First-principles data

We ran DFT-r2SCAN on TaTiCo5Ru [Pmm2, #25] and found that its formation energy is -0.02 eV/atom.

When a (110) film of Ni3InAl2 (about 8 Å thick (on the ordered crystal's own axes)) is calculated with DFT-HSE06, the calculated band gap is 0.00 eV.

When a neutral H vacancy in Ca5P3H [P63/mcm] (36-atom cell) is calculated with DFT-r2SCAN, the calculated widest gap near the Fermi level is 0.716 eV and the calculated gap between filled and empty levels is 0.716 eV.

We ran DFT-PBEsol on Ag2Cu5Al5 [P3m1] and found that its density of states within about 0.4 eV of the Fermi level is 0.314 states/eV per atom.

We ran DFT-r2SCAN on HfTa3Mn8 [P3m1, #156] (remark: doubtful) and found that its largest spin moment on one atom is 2.667 μB.

When YScInN3 (100) [P4/nmm, #129] (9.9 Å thick film) is calculated with TASK, the ionization potential is 3.37 eV.

We ran DFT-HSE06 on CaMgAuIn [C2/m] (remark: doubtful: it includes the strain energy of another functional's geometry) and found that its formation energy is -0.55 eV/atom.

When TaW2S3Se3 [Cm, #8] is calculated with r²SCAN+D3(BJ), the density of states within about 0.2 eV of the Fermi level is 0.303 states/eV per atom.

We ran rev-vdW-DF2 on Sn2Te3 [Pnma, #62] and found that its formation energy is -0.17 eV/atom.

We ran DFT-r2SCAN on a S substitutional on O (S_O) (next to 1 W) in Bi6WO12 [R-3, #148] (1 in every 24 substituted) (remark: doubtful: a label or description may not fit the structure that was computed) and found that its mean distance from the doped site to its nearest neighbour is 2.539 Å.

When TaPd3 (100) [Pmmn, #59] (4.5 Å thick film) is calculated with DFT-r2SCAN, the mean distance to the nearest neighbour is 2.583 Å, the distance between the film's outermost nuclei is 2.580 Å and the shortest distance between two atoms is 2.563 Å.

When NiNbP2 (11-20) [P6_3/mmc, #194] (8.4 Å thick film) is calculated with DFT-PBEsol, the surface energy is 2.17 J/m2.

We ran DFT-PBEsol on WRh3 (100) [I4/mmm, #139] (7.6 Å thick film) and found that its density of states within about 0.2 eV of the Fermi level is 1.020 states/eV per atom.

We ran DFT-PBEsol on Hf2ZrCo3 (110) [P4/mmm, #123] (6.6 Å thick film) and found that its calculated band gap is 0.00 eV.

We ran DFT-HSE06 on a neutral vacancy on the Ni sublattice (v_Ni) in V2FeNiSn2 [I-42d, #122] (supercell size: 24 atoms, reference: pure elements) (remark: doubtful: it includes the strain energy of another functional's geometry) and found that its formation energy is 2.20 eV.

We ran AM05 on a neutral Mo-on-Ta antisite (Mo_Ta) in TaNbMoRh [F-43m, #216] (32-atom supercell) and found that its density of states within about 0.4 eV of the Fermi level is 0.877 states/eV per atom.

We ran MS-PBEl on the (101) surface of Ti3Sb [I4/mcm] (4.6 Å film) and found that its work function is 3.62 eV.

When TaPt2 (110) [I4/mmm, #139] (11.9 Å thick film) is calculated with rMS-RPBEl (remark: doubtful: it includes the strain energy of another functional's geometry), the surface energy is 1.85 J/m2.

We ran DFT-r2SCAN on La3ScZn4 [P4/mmm] and found that its formation energy is -0.32 eV/atom.

When Ta2MoSi2C5 [P3m1] is calculated with DFT-PBEsol, the density of states within about 0.4 eV of the Fermi level is 0.432 states/eV per atom.

We ran DFT-r2SCAN on NbVB (100) [I4/mmm, #139] (9.9 Å thick film) and found that its density of states within about 0.2 eV of the Fermi level is 0.635 states/eV per atom.

We ran DFT-HSE06 on Hf2RuSi2 (100) [P4/mbm, #127] (15.6 Å thick film) and found that its calculated band gap is 0.00 eV.

We ran HISS on Fe2PtPdNi2 (101) [P4/mmm, #123] (10.2 Å thick film) and found that its calculated band gap is 0.00 eV.

When a neutral O interstitial defect (O_i) in KTl [Cmce, #64] (24-atom supercell, Tl-rich conditions) is calculated with DFT-r2SCAN, the formation energy is -2.49 eV.

We ran GW (G₀W₀@r²SCAN) on ordered Hf0.5Zr0.5O2 [I4_1/amd, #141] and found that its calculated widest gap near the Fermi level is 5.092 eV and its calculated gap between filled and empty levels is 5.092 eV.

When Nb2Co7 (001) [C2/m, #12] (17.5 Å thick film) is calculated with DFT-PBEsol, the work function is 4.99 eV.

We ran DFT-PBEsol on FrK2NbO4 (100) [I-42m, #121] (13.0 Å thick film) and found that its ionization potential is 5.46 eV.

We ran HSEsol on a (110) film of AuAg4 (about 9 Å thick ({210} on the underlying cubic axes)) and found that its density of states within about 0.2 eV of the Fermi level is 0.237 states/eV per atom.

We ran GW (G₀W₀@PBE) on InGaSe2 [Pmn21] and found that its calculated band gap is 1.22 eV.

When the (11-20) surface of Ru2CoNi [P-6m2] (6.5 Å film) is calculated with DFT-PBEsol, the magnetic moment is 0.40 μB/atom.

When a neutral Ge-on-Ga antisite (Ge_Ga) in LaZn2GaGe [P4/nmm, #129] (supercell size: 40 atoms, reference: pure elements) is calculated with r²SCAN+D3(BJ)-ATM+SOC, the formation energy is 0.40 eV.

We ran DFT-HSE06 on TiPd4Ni3Ge4 [P-42m, #111] and found that its calculated band gap is 0.00 eV.